DFT (r2SCAN) run on GaAl3N4 in Amm2 finished: density = 4.024 g/cm3, average nearest-neighbor distance = 1.895 angstrom, lattice parameter a = 3.114 angstrom, lattice parameter b = 6.227 angstrom, unit-cell edge length c = 8.798 angstrom, ⟨dNN⟩ (N site, 4-fold coordination) = 1.906 angstrom
r2SCAN+D3(BJ) run on Sn4S5Se3 in Pm finished: density = 4.966 g/cm3, average nearest-neighbor distance = 2.604 angstrom, lattice parameter a = 6.439 angstrom, lattice parameter b = 3.723 angstrom, unit-cell edge length c = 12.16 angstrom, angle β between the conventional lattice vectors a and c = 90.34 °
DFT (PBEsol) run on La2AsO2 in #139 finished: density = 6.156 g/cm3, average nearest-neighbor distance = 2.564 angstrom, lattice parameter a = 3.941 angstrom, unit-cell edge length c = 13.36 angstrom, ⟨dNN⟩ (La site, 4-fold coordination) = 2.335 angstrom
DFT (r2SCAN) run on ordered Ga0.2Al0.8As in #119 finished: density = 4.011 g/cm3, average nearest-neighbor distance = 2.457 angstrom, lattice parameter a = 4.017 angstrom, unit-cell edge length c = 28.34 angstrom, ⟨dNN⟩ (As site, 4-fold coordination) = 2.458 angstrom
DFT (r2SCAN) run on TaMo4N5 in #38 finished: density = 10.31 g/cm3, average nearest-neighbor distance = 2.177 angstrom, lattice parameter a = 2.852 angstrom, lattice parameter b = 14.38 angstrom, unit-cell edge length c = 4.982 angstrom, ⟨dNN⟩ (Mo site, 6-fold coordination) = 2.191 angstrom
DFT (r2SCAN) run on CuRh3 in #139 finished: density = 11.67 g/cm3, average nearest-neighbor distance = 2.648 angstrom, lattice parameter a = 3.745 angstrom, unit-cell edge length c = 7.551 angstrom, ⟨dNN⟩ (Cu site, 12-fold coordination) = 2.655 angstrom
r2SCAN+D3(BJ) run on SnPt3S8 in #12 finished: density = 6.706 g/cm3, average nearest-neighbor distance = 2.404 angstrom, lattice parameter a = 22.37 angstrom, lattice parameter b = 3.575 angstrom, unit-cell edge length c = 6.183 angstrom, angle β between the conventional lattice vectors a and c = 105.9 °
hybrid DFT (HSE06) run on ordered In0.75Al0.25Sb in #25 finished: density = 5.319 g/cm3, average nearest-neighbor distance = 2.753 angstrom, lattice parameter a = 4.559 angstrom, lattice parameter b = 9.125 angstrom, unit-cell edge length c = 6.442 angstrom, average bond length from Sb to its 4 closest atoms = 2.793 angstrom
DFT (r2SCAN) run on cubic BZO in #221, +1% uniaxial strain along [001] finished: density = 6.140 g/cm3, average nearest-neighbor distance = 2.277 angstrom, shortest O–neighbor distance in the first coordination shell = 2.098 angstrom, longest O bond length in the first coordination shell = 2.124 angstrom, avg. transverse strain εT = -0.208 %; vs measured: unstrained BaZrO3 (cubic, Pm-3m): density = 6.26 g/cm³ (theoretical density)
DFT (r2SCAN) run on TiTaSi in P4/nmm finished: density = 8.608 g/cm3, average nearest-neighbor distance = 2.604 angstrom, lattice parameter a = 3.738 angstrom, unit-cell edge length c = 7.091 angstrom, ⟨dNN⟩ (Ta site, 8-fold coordination) = 2.674 angstrom
DFT (r2SCAN) run on TiSi4C5 in #82 finished: density = 3.362 g/cm3, average nearest-neighbor distance = 1.902 angstrom, lattice parameter a = 6.996 angstrom, unit-cell edge length c = 4.445 angstrom, ⟨dNN⟩ (Ti site, 4-fold coordination) = 2.030 angstrom
r2SCAN+D3(BJ) run on NbSeS4 in #15 finished: density = 3.637 g/cm3, average nearest-neighbor distance = 2.251 angstrom, lattice parameter a = 11.34 angstrom, lattice parameter b = 7.309 angstrom, unit-cell edge length c = 6.616 angstrom, angle β between the conventional lattice vectors a and c = 90.49 °
DFT (r2SCAN) run on RbAcS2 in P63/mmc finished: density = 4.718 g/cm3, average nearest-neighbor distance = 3.122 angstrom, lattice parameter a = 4.445 angstrom, unit-cell edge length c = 15.49 angstrom, ⟨dNN⟩ (S site, 6-fold coordination) = 3.227 angstrom
DFT (r2SCAN) run on AlGa3S2Se4 in #8 finished: density = 3.710 g/cm3, average nearest-neighbor distance = 2.301 angstrom, lattice parameter a = 13.24 angstrom, lattice parameter b = 7.013 angstrom, unit-cell edge length c = 6.987 angstrom, angle β between the conventional lattice vectors a and c = 121.8 °
DFT (PBEsol) run on ZrMo2B2 in #139 finished: density = 7.990 g/cm3, average nearest-neighbor distance = 2.195 angstrom, lattice parameter a = 3.562 angstrom, unit-cell edge length c = 9.985 angstrom, ⟨dNN⟩ (Mo site, 8-fold coordination) = 2.464 angstrom
DFT (r2SCAN) run on TaMo2Pt in P42/mmc finished: density = 14.69 g/cm3, average nearest-neighbor distance = 2.584 angstrom, lattice parameter a = 5.012 angstrom, unit-cell edge length c = 5.113 angstrom, ⟨dNN⟩ (Ta site, 14-fold coordination) = 2.926 angstrom
DFT (r2SCAN) run on CaAl2ZrO6 in #146 finished: density = 4.610 g/cm3, average nearest-neighbor distance = 1.937 angstrom, lattice parameter a = 5.186 angstrom, unit-cell edge length c = 13.05 angstrom, ⟨dNN⟩ (Al site, 6-fold coordination) = 1.912 angstrom
DFT (r2SCAN) run on PdPt3Ge4 in Pm finished: density = 12.46 g/cm3, average nearest-neighbor distance = 2.485 angstrom, lattice parameter a = 5.766 angstrom, lattice parameter b = 3.681 angstrom, unit-cell edge length c = 6.165 angstrom, angle β between the conventional lattice vectors a and c = 90.09 °
DFT (r2SCAN) run on VIr in #141 finished: density = 14.75 g/cm3, average nearest-neighbor distance = 2.633 angstrom, lattice parameter a = 3.724 angstrom, unit-cell edge length c = 7.897 angstrom, ⟨dNN⟩ (V site, 12-fold coordination) = 2.687 angstrom
DFT (r2SCAN) run on WV2C2 in #166 finished: density = 9.588 g/cm3, average nearest-neighbor distance = 2.041 angstrom, lattice parameter a = 2.988 angstrom, unit-cell edge length c = 20.81 angstrom, ⟨dNN⟩ (W site, 6-fold coordination) = 2.180 angstrom
DFT (r2SCAN) run on ScAlSn in #139 finished: density = 5.025 g/cm3, average nearest-neighbor distance = 2.950 angstrom, lattice parameter a = 4.201 angstrom, unit-cell edge length c = 14.28 angstrom, ⟨dNN⟩ (Sn site, 9-fold coordination) = 2.971 angstrom
r2SCAN+D3(BJ) run on OsOI2 in #71 finished: density = 7.732 g/cm3, average nearest-neighbor distance = 2.296 angstrom, lattice parameter a = 3.744 angstrom, lattice parameter b = 4.030 angstrom, unit-cell edge length c = 13.09 angstrom, ⟨dNN⟩ (I site, 2-fold coordination) = 2.720 angstrom
DFT (r2SCAN) run on Mg6PtGa2 in #189 finished: density = 4.652 g/cm3, average nearest-neighbor distance = 2.790 angstrom
DFT (PBEsol) run on palladium monotelluride in #131 finished: density = 7.293 g/cm3, average nearest-neighbor distance = 2.598 angstrom, lattice parameter a = 4.029 angstrom, unit-cell edge length c = 6.564 angstrom, ⟨dNN⟩ (Pd site, 4-fold coordination) = 2.598 angstrom; vs measured: PdTe (kotulskite, nickeline type, P63/mmc): density = 9.18 g/cm³
DFT (r2SCAN) run on TaVSn2 in #107 finished: density = 9.386 g/cm3, average nearest-neighbor distance = 2.778 angstrom, average bond length from V to its 13 closest atoms = 2.960 angstrom, average bond length from Ta to its 13 closest atoms = 2.973 angstrom
DFT (r2SCAN) run on Nb3VAu3 in #187 (remark: not the ground state) finished: density = 12.36 g/cm3, average nearest-neighbor distance = 2.648 angstrom, lattice parameter a = 5.318 angstrom, unit-cell edge length c = 5.051 angstrom, average nearest-neighbor distance for niobium atoms = 2.535 angstrom, average nearest-neighbor distance for vanadium atoms = 2.956 angstrom
DFT (r2SCAN) run on Rh4Sn3Pb5 in P-43m, -1.2% uniaxial strain along [110] finished: density = 10.79 g/cm3, average nearest-neighbor distance = 2.794 angstrom, shortest Pb–neighbor distance in the first coordination shell = 2.750 angstrom, longest Pb bond length in the first coordination shell = 3.293 angstrom, avg. transverse strain εT = 0.519 %
DFT (r2SCAN) run on BaPdAsO6 in #149 finished: density = 5.324 g/cm3, average nearest-neighbor distance = 1.944 angstrom, lattice parameter a = 5.058 angstrom, unit-cell edge length c = 5.836 angstrom, ⟨dNN⟩ (As site, 6-fold coordination) = 1.836 angstrom
DFT (r2SCAN) run on HgCd3S2Te2 in P3m1 finished: density = 5.880 g/cm3, average nearest-neighbor distance = 2.632 angstrom, lattice parameter a = 4.401 angstrom, unit-cell edge length c = 14.43 angstrom, ⟨dNN⟩ (Cd site, 4-fold coordination) = 2.696 angstrom
DFT (r2SCAN) run on Hf3SnSe8 in #3 finished: density = 6.984 g/cm3, average nearest-neighbor distance = 2.626 angstrom, lattice parameter a = 6.033 angstrom, lattice parameter b = 7.601 angstrom, unit-cell edge length c = 6.667 angstrom, angle β between the conventional lattice vectors a and c = 90.58 °
DFT (r2SCAN) run on SrCu2Ag3 in R3m finished: density = 7.782 g/cm3, average nearest-neighbor distance = 2.769 angstrom, lattice parameter a = 5.614 angstrom, unit-cell edge length c = 12.62 angstrom, average bond length from Ag to its 6 closest atoms = 2.757 angstrom, average bond length from Cu to its 6 closest atoms = 2.858 angstrom
DFT (r2SCAN) run on Mg2TiSnO6 in R3 finished: density = 4.799 g/cm3, average nearest-neighbor distance = 1.971 angstrom, lattice parameter a = 5.165 angstrom, unit-cell edge length c = 13.98 angstrom, average bond length from Mg to its 3 closest atoms = 2.058 angstrom